Simulation summary

We ran DFT-PBE on Bi1 Na1 P2 Se6 (space group #4) ((001)-plane biaxial strain: +1%) and found that its mean electron mass is 1.13 m_e.

When I1 In1 Li1 P1 (space group #160) (P = 2 GPa) is calculated with PBE+D3(BJ), the mean electron mass is 0.37 m_e.

We ran DFT-PBE on BaCaTi2O6 (space group Pm) and found that its mean electron mass is 0.68 m_e.

When 10H-ZnS is calculated with DFT (r2SCAN), the mean electron mass is 0.20 m_e. Measurements on ZnS (hexagonal (C6v)) find an electron mass of 0.28 m_e (single crystal).

When α-MgSO₄ ((001)-plane biaxial strain: -0.5%) is calculated with DFT (r2SCAN), the mean electron mass is 0.50 m_e.

When Pb₂HfTiO₆ (lead hafnium titanium oxide) (space group #123) (P = 6 GPa) is calculated with DFT (r2SCAN) (remark: doubtful), the mean electron mass is 0.78 m_e.

When O6 Si2 Sn1 (space group #5) is calculated with DFT-PBEsol, the mean electron mass is 0.56 m_e.

When Cl2 F3 Li5 (space group #166) (P = 1.5 GPa) is calculated with DFT-PBEsol, the mean electron mass is 0.73 m_e.

We ran rev-vdW-DF2 on Cl5 O4 Re2 (space group #1) (remark: doubtful) and found that its mean electron mass is 4.26 m_e.

We ran DFT-PBE on InGaN₂ (indium gallium nitride) (space group #26) and found that its mean electron mass is 0.05 m_e.

When MgZnSc₄O₈ (magnesium zinc scandium oxide) (space group #216) is calculated with PBE+U, the mean electron mass is 0.56 m_e.

When Pb2GeSiO8 (space group P3) is calculated with DFT-PBEsol, the mean electron mass is 0.52 m_e.

When BiTaCl₈ (bismuth tantalum chloride) (space group #3) is calculated with DFT-PBE, the mean electron mass is 2.29 m_e.

When Mg2GeSiP4 (space group I-4) (at 10 GPa) is calculated with DFT-PBEsol (remark: doubtful: the gap is so narrow that the bands may be inverted), the mean electron mass is 0.35 m_e.

We ran WC on HfZrS₄ (hafnium zirconium sulfide) (space group #10) ((100)-plane biaxial strain: -1%) (remark: doubtful) and found that its mean electron mass is 0.48 m_e.

When GaAl₂N₃ (gallium aluminum nitride) (space group #21) ((100)-plane biaxial strain: +1%) is calculated with DFT (LDA) (remark: doubtful), the mean electron mass is 0.38 m_e.